Simulation summary

* P63/mmc Nb2GaC(0001) on R-3m RbLuSe2(0001): r2SCAN+rVV10 (remark: this method failed a lab check: work of separation) work per unit area to separate the interface into two free surfaces 0.39 J/m^2
* crystalline MoOs on amorphous ZrO2 with 2 O/nm² between them: r2SCAN (remark: a learned potential made the glass; this method failed its lab check) effective work function (EWF) 4.283 eV
* R-3m GeSb2Te4(0001) on R-3m CdCN2(01-12): r2SCAN+rVV10 with HSE06 band edges VBM of GeSb2Te4 relative to CdCN2 0.96 eV
* WTe2 on Mo0.25W0.75Se2: r2SCAN+rVV10 with HSE06 band edges CBM of WTe2 relative to Mo0.25W0.75Se2 0.008 eV
* Fddd Sc2Se3(001) on Cmcm TlI(001): r2SCAN+rVV10 with HSE06 band edges VBM of Sc2Se3 relative to TlI 0.71 eV
* crystalline W gate electrode on HfO2, interfacial oxygen 7 nm⁻²: r2SCAN with HSE06 band edges (remark: a learned potential made the glass; doubtful) p-type Schottky barrier height 3.869 eV
* BaTi0.75Ge0.25O3/PbSn0.5Ti0.5O3 heterojunction on PbSn0.5Ti0.5O3(001): a dielectric-dependent hybrid + spin-orbit coupling VBM of BaTi0.75Ge0.25O3 relative to PbSn0.5Ti0.5O3 -0.657 eV, calculated band gap Eg of BaTi0.75Ge0.25O3 3.292 eV, calculated band gap Eg of PbSn0.5Ti0.5O3 3.298 eV
* RbDyS2(0001) covered by MnPt(110): r2SCAN+rVV10 (remark: this method failed a lab check: work of separation) work per unit area to separate the interface into two free surfaces 0.38 J/m^2
* Re(0001) on TiO2(101) (rutile structure): r2SCAN+rVV10 (remark: this method failed a lab check: a work of adhesion's change between two substrates) reversible work per unit area to separate the interface into two free surfaces 1.69 J/m^2, effective work of adhesion min(W_sep, 2γ_metal) 1.69 J/m^2, wetting angle θ 118 deg
* InSb(110)/Mg2GeO4(110) heterointerface: r2SCAN+rVV10 with HSE06 band edges VBM of InSb relative to Mg2GeO4 3.73 eV, CBM of InSb relative to Mg2GeO4 -1.44 eV
* In0.5Al0.5As on In0.5Ga0.5As(001) with F incorporated interstitially at the interface, at a coverage of 1.44 × 10¹⁴ atoms cm⁻²: r2SCAN E_rel of an interstitial in the In0.5Ga0.5As interior vs. the main interface site 0.68 eV, energy difference, interfacial interstitial minus principal interface site 0.00 eV, E_rel of an interstitial in the In0.5Al0.5As interior vs. the main interface site 0.06 eV
* Pb3Ti gate electrode on ZrO2: r2SCAN with HSE06 band edges (remark: a learned potential made the glass; doubtful) p-type Schottky barrier height 4.067 eV
* Pnnm FeAs2(101) on P4/nmm BaHfN2(001): r2SCAN+rVV10 with HSE06 band edges VBM of FeAs2 relative to BaHfN2 1.70 eV, CBM of FeAs2 relative to BaHfN2 0.88 eV
* KNbO3/La0.5Y0.5ScO3 heterojunction on SrTiO3(001): a dielectric-dependent hybrid + spin-orbit coupling (remark: this method failed a lab check: barrier for electrons) CBM of La0.5Y0.5ScO3 relative to KNbO3 3.456 eV
* hexagonal GaN(11-20)/FeS2(100) heterointerface: r2SCAN+rVV10 with HSE06 band edges VBM of GaN relative to FeS2 -0.07 eV, CBM of GaN relative to FeS2 0.89 eV
* Pt2Si/Si(110) Schottky contact, with interfacial Cl: r2SCAN specific interfacial energy 0.45 J/m^2
* Cu3Mn on amorphous HfO2: r2SCAN with HSE06 band edges (remark: a learned potential made the glass; doubtful) p-type Schottky barrier height 3.972 eV
* AuSn(10-10)/MgMoO4(110) Schottky contact: r2SCAN+rVV10 with HSE06 band edges (remark: this method failed a lab check: a barrier's change between two metals on one substrate) n-type Schottky barrier height 0.94 eV, p-type Schottky barrier height 4.17 eV
* SrTiO3(100) covered by Ge(100): r2SCAN+rVV10 work per unit area to separate the interface into two free surfaces 1.40 J/m^2, shortest interfacial contact distance 1.97 Å, interface dipole barrier 3.38 eV
* Nd2S3(100) covered by InBr(111): r2SCAN+rVV10 work per unit area to separate the interface into two free surfaces 0.64 J/m^2, shortest interfacial contact distance 2.64 Å, interface dipole barrier -0.52 eV
* KTbS2(0001)/SrO2(001) heterointerface: r2SCAN+rVV10 with HSE06 band edges (remark: 4f levels left out) VBM of KTbS2 relative to SrO2 3.45 eV, CBM of KTbS2 relative to SrO2 1.88 eV
* orthorhombic BaTiO3(100) covered by SrTiO3(100): r2SCAN+rVV10 work per unit area to separate the interface into two free surfaces 2.97 J/m^2, shortest interfacial contact distance 1.92 Å, interface dipole barrier -2.76 eV
* Ta(111) covered by trigonal La2O3(0001): r2SCAN+rVV10 (remark: an idealized interface; this method failed its lab check) reciprocal of the relaxed-ion interface capacitance per unit area -0.4 m²/F, relaxed-ion equivalent oxide thickness change ΔEOT -0.1 Å
* MgTe(10-10) covered by Ba2OTe(001): r2SCAN+rVV10 work per unit area to separate the interface into two free surfaces 0.39 J/m^2, shortest interfacial contact distance 2.92 Å, interface dipole barrier -1.50 eV